When a Ta_Hf center in monoclinic HfO2 (total magnetization (μB): 0 for q = +1, 1 for q = 0) is calculated with DD-r2SCAN (remark: the host also self-traps holes; such values missed their lab check), the vertical emission energy for radiative capture of a hole by the defect in charge state 0 is 4.03 eV and the E_abs for hole photoemission to the valence band from q = +1 (vertical) is 5.87 eV.